First-principles data

(11-20) BaHfSbBi surface [R3m], 8.8 Å slab
functional: optB88-vdW
E_vac − E_VBM: 3.72 eV

LaYGeI2 [R3m], sheet, 1 layer
functional: r2SCAN+rVV10
remark: doubtful
E_vac − E_VBM: 5.00 eV

Sn2SeS3, sheet
functional: r2SCAN+D3(BJ)
E_vac − E_VBM: 6.80 eV

(10-10) hexagonal ZnS surface, 9.8 Å slab
functional: HSE06@PBE
E_vac − E_VBM: 6.77 eV
lab value: ZnS (phase not stated): ionisation energy = 7.5 eV

(001) B1 AgCl surface, 11.2 Å slab
functional: r²SCAN
E_vac − E_VBM: 5.83 eV
lab value: AgCl (Fm-3m): ionisation energy = 6 eV (photoemission threshold)

chalcopyrite MgSiN2 [I-42d], (110) surface, 6.5 Å film
functional: r²SCAN
E_vac − E_VBM: 5.43 eV

Li2GeO3 [Cmc21], (110) surface, 14.3 Å film
functional: HSE06@PBE
E_vac − E_VBM: 7.37 eV

anhydrite (CaSO4), (100) facet, 7.0 Å slab
functional: GGA-PBEsol
E_vac − E_VBM: 7.51 eV

(010) ZnMg2Si3N6 surface [Cm], 9.2 Å slab
functional: GGA-PBE
E_vac − E_VBM: 4.79 eV

(110) Pb3S2Se surface [I4/mmm], 11.9 Å slab
functional: GGA-PBEsol
E_vac − E_VBM: 4.40 eV

(10-10) CdMgCs2Br6 surface [P-3m1], 13.1 Å slab
functional: LDA
E_vac − E_VBM: 6.03 eV

SiGe3 [Imm2], (010) surface, 13.1 Å film, hydrogen-capped
functional: LDA
E_vac − E_VBM: 4.32 eV